amorphous Si3N4 with surface densities of 4.3 NH2 and 4.3 NH per nm², reaction Mo(cht)(CO)3 → Mo(cht)(CO)2* + CO (Mo(cht)(CO)3 = tricarbonyl(cycloheptatriene)molybdenum) at a full inhibitor layer of acetylacetone (enol) (bound by Hacac + NH2* → C5H7O2* + NH3; 3.4 per nm²), 1.16 nm² supercell by HSE06-D3(BJ)//r2SCAN+rVV10 (remark: not checked against measurements; from a constrained structure, not a true saddle; its edge-sharing tetrahedra may be unusually reactive; one patch of a glass that a learned potential made; the slab has a lower form) → transition-state energy (relative to the separated reactants) 5.72 eV, activation barrier (from the adsorbed state) 6.37 eV, shift of the transition-state energy by the inhibitor (inhibited less uninhibited surface, each at its best site) 5.23 eV
clean W(110) surface, reaction HfCp(NMe2)3 → Hf(C5H5)(NMe2)2* + NMe2* (HfCp(NMe2)3 = (cyclopentadienyl)tris(dimethylamido)hafnium) at a full inhibitor layer of acetic acid (bound by AcOH → C2H3O2* + ½ H2; 7.4 per nm²), 1.48 nm² supercell by optB88-vdW//r2SCAN+rVV10 (remark: not checked against measurements; from a constrained structure, not a true saddle; the inhibitors move aside, over an unknown barrier) → transition-state energy (relative to the separated reactants) 7.23 eV, activation barrier (from the adsorbed state) 8.02 eV, shift of the transition-state energy by the inhibitor (inhibited less uninhibited surface, each at its best site) 9.46 eV
a-SiO2 (4.1 OH/nm²), reaction O-H* + MoO2Cl2 → O-MoO2Cl* + HCl at a full inhibitor layer of trimethoxy(propyl)silane (bound by Si(nPr)(OMe)3 + H* → SiC5H13O2* + CH4O; 2.8 per nm²), less one molecule per cell,, 1.45 nm² supercell by r2SCAN+rVV10 (remark: not checked against measurements; one patch of a glass that a learned potential made; the slab has a lower form) → transition-state energy (relative to the separated reactants) 0.02 eV, activation barrier (from the adsorbed state) 0.85 eV, reaction energy (from the separated reactants to the adsorbed products) -0.62 eV, reaction energy (from the separated reactants to the separated products) -0.23 eV
clean Mo(110) surface, reaction HfCl4 → HfCl4* (between the inhibitors) at a full inhibitor layer of 3-hexyne (bound by hexyne → C6H9* + ½ H2; 3.3 per nm²), less one molecule per cell,, 1.54 nm² supercell by rev-vdW-DF2//r2SCAN+rVV10 (remark: not checked against measurements; the top may be a constrained point on the way into the layer) → transition-state energy (relative to the separated reactants) -0.12 eV, activation barrier (from the adsorbed state) 0.32 eV
clean Ru(0001) surface, reaction [CH3S]* + HfCp(NMe2)3 → NMe2* + [CH3S]Hf(C5H5)(NMe2)2 (HfCp(NMe2)3 = (cyclopentadienyl)tris(dimethylamido)hafnium) at a full inhibitor layer of methanethiol (bound by MeSH → CH3S* + ½ H2; 6.3 per nm²), less one molecule per cell,, 1.57 nm² supercell by r2SCAN+rVV10 (remark: not checked against measurements; an unconfirmed saddle) → transition-state energy (relative to the separated reactants) 1.39 eV, activation barrier (from the adsorbed state) 2.17 eV
a-Al2O3 (7.2 OH/nm²), reaction [CHO2]* + Mo(CO)6 → [CHO2]Mo(CO)5* + CO at a full inhibitor layer of HCOOH (bound by HCOOH + OH* → CHO2* + H2O; 4.5 per nm²), less one molecule per cell,, 1.11 nm² supercell by optB88-vdW//r2SCAN+rVV10 (remark: not checked against measurements; an unconfirmed saddle; one patch of a glass that a learned potential made; the slab has a lower form) → transition-state energy (relative to the separated reactants) 0.54 eV, activation barrier (from the adsorbed state) 1.35 eV
a-HfO2 (6.7 OH/nm²), reaction [I]* + HfCp(NMe2)3 → NMe2* + [I]Hf(C5H5)(NMe2)2 (HfCp(NMe2)3 = (cyclopentadienyl)tris(dimethylamido)hafnium) at a full inhibitor layer of iodoethane (bound by EtI → C2H5* + I*; 1.7 per nm²), 1.19 nm² supercell by r2SCAN+rVV10 (remark: not checked against measurements; from a constrained structure, not a true saddle; one patch of a glass that a learned potential made) → transition-state energy (relative to the separated reactants) 0.14 eV, activation barrier (from the adsorbed state) 1.19 eV
bare TiN(100) slab, reaction [CH3O]* + Mo(NtBu)2(NMe2)2 → NMe2* + [CH3O]Mo(NtBu)2(NMe2) (Mo(NtBu)2(NMe2)2 = bis(tert-butylimido)bis(dimethylamido)molybdenum) at a full inhibitor layer of trimethoxy(propyl)silane (bound by Si(nPr)(OMe)3 → SiC5H13O2* + CH3O*; 1.7 per nm²), less one molecule per cell,, 1.78 nm² supercell by optB88-vdW//r2SCAN+rVV10 (remark: not checked against measurements; from a constrained structure, not a true saddle; the constraint may raise the top; the products lie above the transition state) → transition-state energy (relative to the separated reactants) -0.17 eV